First-principles data

| crystal | symmetry | system | method | remark | calculated band gap [eV] | experiment |
|---|---|---|---|---|---|---|
| germania (GeO₂) | I4/mmm | - | r2SCAN meta-GGA | - | 3.73 | GeO2 (rutile, P42/mnm): band gap = 4.68 eV |
| Mn₆Cd₂CN | P4/mmm | - | HSE06 hybrid DFT | - | 0.00 | - |
| Zn3SSe2 | I-4m2 | -3% uniaxial strain along [001], other dimensions held | DFT (PBE) | - | 1.67 | - |
| Al₃PAsSb | P3m1 | - | PBEsol+D3(BJ) | - | 0.36 | - |
| silver chromium disulfide (AgCrS₂) | P-3m1 | - | HSEsol | - | 1.40 | - |
| LaIrP | I4₁md | - | rev-vdW-DF2 | - | 0.00 | band gap = 0 eV (a metal, no gap) |
| ordered GeS₀.₁₂₅Se₀.₈₇₅ | Pm | -1.2% (001) biaxial strain | DFT-LDA | doubtful: the gap is so narrow that the bands may be crossed or inverted | 0.05 | - |
| GaB₂N₃ | P3m1 | - | HSE06 hybrid DFT | - | 3.64 | - |